First-principles data

aqueous [PtCl3(OH)2(H2O)]⁻, octahedral, singlet; B3LYP-D4/C-PCM with no outer waters (remark: a species may have a lower form); d_min(Pt–Cl) 2.359 Å; largest platinum–chlorine bond distance 2.377 Å; minimum platinum–oxygen bond length to an OH ligand 1.969 Å; max. platinum–hydroxide bond length r(Pt–OH) 2.010 Å; Pt–O(H2O) bond length 2.126 Å
aqueous [PtCl5(H2O)]⁻, octahedral, singlet; B3LYP-D4/C-PCM with no outer waters; d_min(Pt–Cl) 2.301 Å; largest platinum–chlorine bond distance 2.365 Å; Pt–O(H2O) bond length 2.124 Å